DFT results

Q: What does DFT (LDA) give for BaSeSO$_6$ [R3, #146]?
A: The conduction-band effective mass is 1.85 mₑ.

Task: estimate the DFT (r2SCAN) result for VTi2SiC4 [P3m1] (on the lattice of WTi2SiC4).
Answer: average nearest-neighbor distance 1.963 angstrom and avg. NN distance at the V site (4 neighbors) 1.981 angstrom

Q: What does PET-OMAD-S (machine-learned potential) give for Hf$_2$ZnGa$_5$ [Cmmm, #65]?
A: The Debye temperature derived from elastic moduli is 343.3 K.

Task: estimate the DFT (r2SCAN) result for Ga$_5$PAsSb$_3$ [R3m, #160] (uniaxial strain ε = +1.5% along [11$\bar{2}$0]).
Answer: ΔE vs. the undeformed cell 1.466 meV/atom and tension-positive uniaxial stress 1.274 GPa

Task: estimate the hybrid DFT (HSE06) result for RuPd$_2$NiGe$_2$ [P$\bar{4}$m2, #115] (uniaxial strain ε = +1.5% along [001]).
Answer: calculated E$_g$ 0.00 eV

Q: What does WC give for AgIrS2 [R-3m]?
A: The calculated minimum vertical band gap is 1.026 eV.

Task: estimate the MACE-MPA-0+D3(BJ) (machine-learned potential) result for Sr2InNbO6 [Fm-3m].
Answer: enthalpy of formation -2.77 eV per atom

Q: What does PET-MAD-S 1.6 (machine-learned potential) give for BaLa$_2$Zn$_3$ [P4/mmm, #123]?
A: The Voigt–Reuss–Hill shear modulus is 15.42 GPa, the E$_{VRH}$ is 40.57 GPa, the c$_{11}$ is 51.06 GPa, the c$_{12}$ is 27.96 GPa, the c$_{13}$ is 29.79 GPa and the c$_{33}$ is 53.21 GPa.